Compound & Symmetry & Functional & Result \\
\hline
C8H6BrIN2O3 & P-1 & r2SCAN+rVV10 & V_zz at the I nucleus 116 ×10²¹ V/m²; I-site field-gradient asymmetry parameter 0.13; magnitude of C_Q(I) 1937 MHz; highest ν_NQR(I) 579 MHz; V_zz at the Br nucleus 82.9 ×10²¹ V/m²; Br-site field-gradient asymmetry parameter 0.18 \\
LiSrAs & Pnma & DFT-r2SCAN & V_zz at the Li nucleus -0.061 ×10²¹ V/m²; Li-site field-gradient asymmetry parameter 0.25; magnitude of C_Q(Li) 0.059 MHz; highest ν_NQR(Li) 0.030 MHz; V_zz at the Sr nucleus 2.86 ×10²¹ V/m²; Sr-site field-gradient asymmetry parameter 0.10 \\
CaCl2·6H2O & P321 & r2SCAN+rVV10 & V_zz at the Ca nucleus 0.086 ×10²¹ V/m²; Ca-site field-gradient asymmetry parameter 0.00; magnitude of C_Q(Ca) 0.085 MHz; highest ν_NQR(Ca) 0.018 MHz; V_zz at the Cl nucleus -2.73 ×10²¹ V/m²; Cl-site field-gradient asymmetry parameter 0.00 \\
C8H7NO2S & P21/c & r2SCAN+rVV10 & V_zz at the N nucleus -9.11 ×10²¹ V/m²; N-site field-gradient asymmetry parameter 0.05; magnitude of C_Q(N) 4.50 MHz; highest ν_NQR(N) 3.43 MHz; V_zz at the S nucleus 8.35 ×10²¹ V/m²; S-site field-gradient asymmetry parameter 0.18 \\
K2CdSbH & P21/m & r2SCAN+rVV10 & V_zz at the Cd nucleus 6.58 ×10²¹ V/m²; Cd-site field-gradient asymmetry parameter 0.41; V_zz at the Sb nucleus 9.24 ×10²¹ V/m²; Sb-site field-gradient asymmetry parameter 0.78; magnitude of C_Q(Sb) 121 MHz; highest ν_NQR(Sb) 33.3 MHz \\
K4Ru2H7P4O18 & P21/c & DFT-r2SCAN & V_zz at the Ru nucleus 1.92 ×10²¹ V/m²; Ru-site field-gradient asymmetry parameter 0.11; magnitude of C_Q(Ru) 21.3 MHz; highest ν_NQR(Ru) 6.38 MHz \\
MgHf3N4 & Pm-3m & DFT-r2SCAN & V_zz at the Mg nucleus 0.00 ×10²¹ V/m²; V_zz at the Hf nucleus 0.75 ×10²¹ V/m²; Hf-site field-gradient asymmetry parameter 0.00; magnitude of C_Q(Hf) 61.1 MHz; highest ν_NQR(Hf) 13.1 MHz \\
Zr2SiSb3 & P-4m2 & DFT-r2SCAN & V_zz at the Zr nucleus -1.99 ×10²¹ V/m²; Zr-site field-gradient asymmetry parameter 0.60; magnitude of C_Q(Zr) 8.47 MHz; highest ν_NQR(Zr) 2.39 MHz; V_zz at the Si nucleus -6.43 ×10²¹ V/m²; Si-site field-gradient asymmetry parameter 0.00 \\
Mg6AgZn & I4/mmm & DFT-r2SCAN & V_zz at the Zn nucleus 0.45 ×10²¹ V/m²; Zn-site field-gradient asymmetry parameter 0.00; magnitude of C_Q(Zn) 1.32 MHz; highest ν_NQR(Zn) 0.397 MHz \\
KMnZrSe3 & Cmcm & r2SCAN+rVV10 & V_zz at the K nucleus 0.58 ×10²¹ V/m²; K-site field-gradient asymmetry parameter 0.70; magnitude of C_Q(K) 0.843 MHz; highest ν_NQR(K) 0.455 MHz; V_zz at the Mn nucleus -3.32 ×10²¹ V/m²; Mn-site field-gradient asymmetry parameter 0.29 \\
Ta14NbMo & Cmmm & DFT-r2SCAN & V_zz at the Nb nucleus 1.46 ×10²¹ V/m²; Nb-site field-gradient asymmetry parameter 0.35; magnitude of C_Q(Nb) 11.3 MHz; highest ν_NQR(Nb) 1.87 MHz; V_zz at the Mo nucleus -1.16 ×10²¹ V/m²; Mo-site field-gradient asymmetry parameter 0.79 \\
CuInGa5 & P4/mmm & DFT-r2SCAN & V_zz at the Cu nucleus -0.12 ×10²¹ V/m²; Cu-site field-gradient asymmetry parameter 0.00; magnitude of C_Q(Cu) 0.631 MHz; highest ν_NQR(Cu) 0.316 MHz; V_zz at the In nucleus 6.80 ×10²¹ V/m²; In-site field-gradient asymmetry parameter 0.00 \\
La2ZrIr3Ge4 & P-4m2 & DFT-r2SCAN & V_zz at the La nucleus 5.28 ×10²¹ V/m²; La-site field-gradient asymmetry parameter 0.32; magnitude of C_Q(La) 26.3 MHz; highest ν_NQR(La) 5.57 MHz; V_zz at the Zr nucleus 4.85 ×10²¹ V/m²; Zr-site field-gradient asymmetry parameter 0.00 \\
LaScTe3 & Pnma & r2SCAN+rVV10 & V_zz at the La nucleus 2.84 ×10²¹ V/m²; La-site field-gradient asymmetry parameter 0.89; magnitude of C_Q(La) 14.2 MHz; highest ν_NQR(La) 2.78 MHz; V_zz at the Sc nucleus -1.29 ×10²¹ V/m²; Sc-site field-gradient asymmetry parameter 0.38 \\
Y2Ru2B2C & C2/m & DFT-r2SCAN & V_zz at the Y nucleus -4.26 ×10²¹ V/m²; Y-site field-gradient asymmetry parameter 0.23; V_zz at the Ru nucleus -2.54 ×10²¹ V/m²; Ru-site field-gradient asymmetry parameter 0.33; magnitude of C_Q(Ru) 28.2 MHz; highest ν_NQR(Ru) 8.29 MHz \\
Sr2SeBr2F & Ibam & r2SCAN+rVV10 & V_zz at the Sr nucleus 2.26 ×10²¹ V/m²; Sr-site field-gradient asymmetry parameter 0.16; magnitude of C_Q(Sr) 16.7 MHz; highest ν_NQR(Sr) 2.77 MHz; V_zz at the Se nucleus 54.6 ×10²¹ V/m²; Se-site field-gradient asymmetry parameter 0.10 \\